MgSe2 (space group Pnnm, #58), constrained to the MgTe2 lattice by HSE06 => calculated band gap 1.46 eV
MgAgAuGeS4 (space group I-4) by PBEsol => calculated band gap 0.67 eV
Mg6AlGe (space group P4/mmm, #123) by PBEsol => volume 20.2 Å³/atom
Cu2GaBTe4 (space group I-4, #82), +1% strain along the [100] axis, no transverse cell relaxation by LDA => calculated band gap 0.69 eV
BaCaGe2O6 (space group Fm-3m) by MACE-MPA-0 (machine-learned potential) => shear modulus (Hill average) 112.4 GPa, Young's modulus (Hill average) 275.5 GPa, elastic constant C11 265.9 GPa, elastic constant C12 118.2 GPa, elastic constant C44 148.9 GPa, Poisson's ratio (Hill average) 0.226
Cs2AuAs (space group Cmcm), at 2 GPa by PBEsol (remark: without LO-TO splitting) => top optical phonon 219 cm-1
NiCu4 (space group I4/m, #87), (001)-plane biaxial strain: -1.2% by r2SCAN => strain normal to the (001) plane 1.681 %
FePd2Cu (space group P4/mmm, #123) by r²SCAN+SOC => calculated band gap 0.00 eV
In3Ga3SSe5 (space group Cm), +0.5% biaxial strain in the (001) plane by rVV10 => energy relative to the unstrained cell 0.240 meV/atom, mean in-plane stress, positive in tension 0.274 GPa
Ta4GeSi (space group I422), on the lattice of Hf4GeSi by r2SCAN => density of states within about 0.2 eV of the Fermi level 0.558 states/eV per atom, Drude plasma energy (mean over directions) 3.468 eV, Drude plasma energy (in the basal plane) 2.977 eV, Drude plasma energy (along c) 4.283 eV, resistivity times mean free path, ρλ (mean over directions) 18.06 10⁻¹⁶ Ω m², resistivity times mean free path, ρλ (in the basal plane) 22.64 10⁻¹⁶ Ω m²
HfTiC (space group Pmn21) by PBEsol (remark: without LO-TO splitting) => top optical phonon 650 cm-1
TaMoVCrC2 (space group P4mm), +2% uniaxial strain along [110] by HSE06 => calculated band gap 0.00 eV
MnFeSe2 (space group P-4m2), on the lattice of MnFeS2 by HSE06 => density of states within about 0.2 eV of the Fermi level 0.251 states/eV per atom, spin polarisation near the Fermi level 99.32 %, largest spin moment on one atom 4.010 μB
BaPdAgCd (space group R3m, #160) by LDA+SOC => density of states within about 0.2 eV of the Fermi level 0.458 states/eV per atom, mean Fermi velocity 5.864 10⁵ m/s
TiPt4Al (space group Cmmm, #65), constrained to the TiCu4Al lattice by MACE-MPA-0 (machine-learned potential) => lowest optical phonon at the zone centre (negative if imaginary) -87.67 cm⁻¹
BaPb2MgO (space group P4/mmm, #123) by MACE-MPA-0 (machine-learned potential) => volume 27.7 Å³/atom